Formula	Symmetry	System	Theory	Surface energy [J/m2]
LiNiO<sub>2</sub>(001) slab	C2/m	-	r2SCAN+U+rVV10	1.33
bytízite (Cu<sub>3</sub>SbSe<sub>3</sub>)	-	(100) facet	r2SCAN	0.23
Pd<sub>4</sub>Ge(113) slab	P-1	-	r2SCAN	1.41
cubic NaMn<sub>7</sub>O<sub>12</sub>(321) slab	-	-	r2SCAN	1.34